First-principles data

LC-ωPBE-D3(BJ)/SMD//B3LYP-D4 predicts that aqueous Si–N hydrolysis of the Si(OH)3-NH2 cluster model of SiN_x with water as the attacking species (neat H₂O, associative path, 2 added explicit H₂O) (remark: this method missed its lab check; ωB97M-V's Si-N barriers are far below those from measured etch rates) has a Gibbs energy barrier at 25 °C (largest rise from the reactants or any minimum reached first) of 54.8 kJ/mol and a log10 of the Eyring rate per bond in s⁻¹ (25 °C, in pure water) of 3.2.

r2SCAN-D4//ωB97X-D3(BJ) gives the gas-phase dissociative ionization e⁻ + AlMe2(OCH2CF3) → AlMe2⁺ + OCH2CF3 + 2 e⁻ (remark: not checked against measurements) a thermochemical threshold energy at 0 K of 11.18 eV.

r2SCAN molecular dynamics gives the recoil ejection of F from the surface of initially clean Si(100)-p(2×2) (asymmetric dimers) with 3.4 F/nm² added (outward normal impulse on an outermost fluorine atom bound to 1 surface silicon atom, recoil energy 6.846 eV, one trajectory in a 1.18 nm² simulation cell at 0 K) a gain in potential energy (at 6.76 fs) of 1.60 eV, a gain in potential energy (at 14.9 fs) of 3.30 eV, a gain in potential energy (at 25.24 fs) of 4.50 eV, a gain in potential energy (at 36.06 fs) of 5.21 eV and a gain in potential energy (at 51.62 fs) of 5.63 eV.

r2SCAN (VASP) predicts that Zr on Au's site at the intrinsic stacking fault on (111) in Au (Fm-3m) (remark: not checked against measurements) has a segregation energy (on the site nearest the fault plane, negative if bound) of 0.039 eV and a segregation energy (on the lowest site near the fault, negative if bound) of 0.003 eV.

PBE0-D3(BJ)/SMD//B3LYP-D4 predicts that the aqueous cleavage of the In-N bond of [In(OH)3-NH2]⁻ (a cluster model of InN in an alkali) by H2O2 (keeping its O-O bond) (3 additional explicit waters, etchant concentration 1 mol/L, via initial coordination of the entering group to the metal) (remark: this method missed its lab check; includes the metal's uptake of water; the metal may hold too few waters) has a Gibbs energy of the reactant complex relative to the separated reactants (25 °C) of -64.0 kJ/mol, a Gibbs energy of the first transition state relative to the separated reactants (In-O forms and 2 H transfers, 25 °C) of -44.4 kJ/mol, a Gibbs energy of the intermediate relative to the separated reactants (with the bond whole and a new group other than water on the metal, 25 °C) of -63.4 kJ/mol, a Gibbs energy of the second transition state relative to the separated reactants (In-N breaks, 25 °C) of -30.1 kJ/mol and a Gibbs energy of the product complex relative to the separated reactants (25 °C) of -44.1 kJ/mol.

PBE0-D3(BJ)//ωB97X-D3(BJ) predicts that the fragmentation of an isolated ZrCl4(NH3) molecule into ZrCl4⁻ and NH3 upon electron attachment (remark: not checked against measurements) has a thermochemical threshold energy at 0 K of -0.66 eV.

RPBE predicts that P at the coincidence interface of Ir(111) with Si-terminated 3C-SiC(111) (one solute atom per 0.77 nm², matched at 4:3 surface cells, rotated by 30°, SiC strained by 1.9% and 1.9%) (remark: the same calculation in r2SCAN missed its lab check; an idealized interface, with no sites tried inside the SiC; the conductor would break within itself first) has a Rice-Wang change in the work of separation per solute atom (negative if embrittling) (solute on the Ir fracture surface) of -2.06 eV.

LAK on r2SCAN geometries gives an O atom (bonded to 1 Ga and 3 Zn; 2.88 Å from the defect) at an O vacancy holding two H (charge 0; as two H on metals; the missing O was bonded to 2 In and 2 Zn; nearest metals Zn at 2.1 Å, In at 2.2 Å, Zn at 2.6 Å, In at 3.2 Å and Ga at 3.4 Å) in amorphous InGaZnO4 of low density (5.24 g/cm³) (remark: such values missed their lab check; a learned potential made the glass; includes a lasting rearrangement of the glass) a quadrupole coupling C_Q of ¹⁷O of -2.86 MHz.